Simulation summary

We ran r2SCAN+rVV10 on BaCaCdP2 in Cmc21 and found that its electron DOS mass mde is 0.55 mₑ, its NC (300 K) is 1e+19 per cm³, its energy separation between the two lowest conduction bands is 0.79 eV, its mh* is 0.57 mₑ, its DOS effective mass m*_DOS (holes) is 0.85 mₑ and its Nv at room temperature is 2e+19 per cm³.
We ran r2SCAN+U on Cd4CrPaO8 in R3m and found that its electron DOS mass mde is 0.43 mₑ, its NC (300 K) is 7e+18 per cm³, its ΔE to next CB (same spin) is 0.48 eV, its mh* is 17 mₑ, its DOS effective mass m*_DOS (holes) is 18 mₑ and its Nv at room temperature is 1.9e+21 per cm³.
When Mn2(CO3)3 in P1 is calculated with r2SCAN+U, the electron DOS mass mde is 2.6 mₑ, the NC (300 K) is 1e+20 per cm³, the ΔE to next CB (same spin) is 0.21 eV, the energy of the opposite-spin conduction band minimum above the CBM is 0.35 eV, the mh* is 5.5 mₑ and the DOS effective mass m*_DOS (holes) is 4.5 mₑ.
When KTP-type CsTiO(AsO4) is calculated with DFT (r2SCAN), the electron DOS mass mde is 6.3 mₑ, the NC (300 K) is 3.9e+20 per cm³, the energy separation between the two lowest conduction bands is 0.00 eV, the mh* is 4.3 mₑ, the DOS effective mass m*_DOS (holes) is 6.3 mₑ and the Nv at room temperature is 4e+20 per cm³.
We ran r2SCAN+rVV10 on Ag3In2GaSe6 in C2 and found that its electron DOS mass mde is 0.080 mₑ, its NC (300 K) is 5.6e+17 per cm³, its energy separation between the two lowest conduction bands is 1.51 eV, its mh* is 0.58 mₑ, its DOS effective mass m*_DOS (holes) is 0.70 mₑ and its Nv at room temperature is 1.5e+19 per cm³.
We ran r2SCAN+rVV10 on C8H22I6N2 in P-1 and found that its electron DOS mass mde is 7.1 mₑ, its NC (300 K) is 4.8e+20 per cm³, its energy separation between the two lowest conduction bands is 1.02 eV, its mh* is 3.3 mₑ, its DOS effective mass m*_DOS (holes) is 6.0 mₑ and its Nv at room temperature is 3.7e+20 per cm³.
We ran DFT (r2SCAN) on NaSrCoH6 in F-43m and found that its electron DOS mass mde is 1.6 mₑ, its NC (300 K) is 5.1e+19 per cm³, its energy separation between the two lowest conduction bands is 2.59 eV and its energy separation between the two highest valence bands is 0.00 eV.
We ran DFT (r2SCAN) on Tl2Ni3Se4 in Fmmm and found that its electron DOS mass mde is 1.3 mₑ, its NC (300 K) is 3.7e+19 per cm³, its energy separation between the two lowest conduction bands is 0.52 eV, its mh* is 1.7 mₑ, its DOS effective mass m*_DOS (holes) is 3.3 mₑ and its Nv at room temperature is 1.5e+20 per cm³.
When CaZnOSe in Pca21 is calculated with DFT (r2SCAN), the electron DOS mass mde is 0.25 mₑ, the NC (300 K) is 3.2e+18 per cm³, the energy separation between the two lowest conduction bands is 1.25 eV, the mh* is 1.9 mₑ, the DOS effective mass m*_DOS (holes) is 3.3 mₑ and the Nv at room temperature is 1.5e+20 per cm³.
We ran DFT (r2SCAN) on Ca2ZnCrN4 in Pmn21 and found that its electron DOS mass mde is 1.8 mₑ, its NC (300 K) is 6e+19 per cm³, its energy separation between the two lowest conduction bands is 0.94 eV, its mh* is 2.6 mₑ, its DOS effective mass m*_DOS (holes) is 4.1 mₑ and its Nv at room temperature is 2.1e+20 per cm³.
When CsBeVO4 in Pnma is calculated with DFT (r2SCAN), the electron DOS mass mde is 2.9 mₑ, the NC (300 K) is 1.2e+20 per cm³, the energy separation between the two lowest conduction bands is 0.02 eV, the mh* is 1.9 mₑ, the DOS effective mass m*_DOS (holes) is 4.7 mₑ and the Nv at room temperature is 2.6e+20 per cm³.
We ran r2SCAN+rVV10 on BaAgPuSe3 in Cmcm and found that its electron DOS mass mde is 5.4 mₑ, its NC (300 K) is 3.2e+20 per cm³, its ΔE to next CB (same spin) is 0.00 eV, its energy of the opposite-spin conduction band minimum above the CBM is 0.78 eV, its mh* is 0.89 mₑ and its DOS effective mass m*_DOS (holes) is 0.60 mₑ.
When BaAg2SiTe2Se2 in C2 is calculated with r2SCAN+rVV10, the electron DOS mass mde is 0.43 mₑ, the NC (300 K) is 7.1e+18 per cm³, the energy separation between the two lowest conduction bands is 1.52 eV, the mh* is 0.32 mₑ, the DOS effective mass m*_DOS (holes) is 0.33 mₑ and the Nv at room temperature is 4.8e+18 per cm³.
We ran r2SCAN+U on Li2RaMnV2O8 in P-3 and found that its electron DOS mass mde is 11 mₑ, its NC (300 K) is 9.4e+20 per cm³, its ΔE to next CB (same spin) is 0.01 eV, its mh* is 12 mₑ, its DOS effective mass m*_DOS (holes) is 9.2 mₑ and its Nv at room temperature is 7e+20 per cm³.
When LiAgOsBr6 in P-31c is calculated with r2SCAN+rVV10, the electron DOS mass mde is 5.3 mₑ, the NC (300 K) is 3.1e+20 per cm³, the ΔE to next CB (same spin) is 0.02 eV, the mh* is 3.5 mₑ, the DOS effective mass m*_DOS (holes) is 3.4 mₑ and the Nv at room temperature is 1.6e+20 per cm³.
We ran DFT (r2SCAN) on Li4P2O8·4H2O in P21/c and found that its electron DOS mass mde is 5.8 mₑ, its NC (300 K) is 3.5e+20 per cm³, its energy separation between the two lowest conduction bands is 0.00 eV, its mh* is 30 mₑ, its DOS effective mass m*_DOS (holes) is 20 mₑ and its Nv at room temperature is 2.3e+21 per cm³.
We ran DFT (r2SCAN) on Mg5SnO4(BO3)2 in C2/m and found that its electron DOS mass mde is 0.46 mₑ, its NC (300 K) is 7.9e+18 per cm³, its energy separation between the two lowest conduction bands is 0.81 eV, its mh* is 20 mₑ, its DOS effective mass m*_DOS (holes) is 13 mₑ and its Nv at room temperature is 1.1e+21 per cm³.
When Li2MoOF5 in Cm is calculated with r2SCAN+U, the electron DOS mass mde is 15 mₑ, the NC (300 K) is 1.5e+21 per cm³, the ΔE to next CB (same spin) is 0.01 eV, the energy of the opposite-spin conduction band minimum above the CBM is 0.62 eV, the mh* is 15 mₑ and the DOS effective mass m*_DOS (holes) is 9.6 mₑ.
We ran r2SCAN+rVV10 on Cs6SnCl8 in R-3 and found that its electron DOS mass mde is 5.7 mₑ, its NC (300 K) is 3.4e+20 per cm³, its energy separation between the two lowest conduction bands is 0.03 eV, its mh* is 25 mₑ, its DOS effective mass m*_DOS (holes) is 11 mₑ and its Nv at room temperature is 9.7e+20 per cm³.
When Sr3CeNp2N6 in C2/m is calculated with DFT (r2SCAN), the electron DOS mass mde is 1.5 mₑ, the NC (300 K) is 4.8e+19 per cm³, the ΔE to next CB (same spin) is 0.00 eV, the mh* is 3.2 mₑ, the DOS effective mass m*_DOS (holes) is 2.4 mₑ and the Nv at room temperature is 9.1e+19 per cm³.
We ran r2SCAN+rVV10 on CsRb2Cl3 in Immm and found that its electron DOS mass mde is 0.43 mₑ, its NC (300 K) is 7e+18 per cm³, its energy separation between the two lowest conduction bands is 1.30 eV, its mh* is 2.2 mₑ, its DOS effective mass m*_DOS (holes) is 10 mₑ and its Nv at room temperature is 8.5e+20 per cm³.
When beta-Cu2V2O7 in C2/c is calculated with DFT (r2SCAN), the electron DOS mass mde is 5.2 mₑ, the NC (300 K) is 3e+20 per cm³, the ΔE to next CB (same spin) is 0.05 eV, the mh* is 12 mₑ, the DOS effective mass m*_DOS (holes) is 7.6 mₑ and the Nv at room temperature is 5.2e+20 per cm³.
When NpOAt in P4/nmm is calculated with r2SCAN+rVV10, the electron DOS mass mde is 11 mₑ, the NC (300 K) is 8.8e+20 per cm³, the ΔE to next CB (same spin) is 0.02 eV, the mh* is 9.6 mₑ, the DOS effective mass m*_DOS (holes) is 15 mₑ and the Nv at room temperature is 1.5e+21 per cm³.
We ran DFT (r2SCAN) on SrNb4O11 in P6322 and found that its electron DOS mass mde is 7.8 mₑ, its NC (300 K) is 5.5e+20 per cm³, its energy separation between the two lowest conduction bands is 0.00 eV, its mh* is 3.5 mₑ, its DOS effective mass m*_DOS (holes) is 4.1 mₑ and its Nv at room temperature is 2.1e+20 per cm³.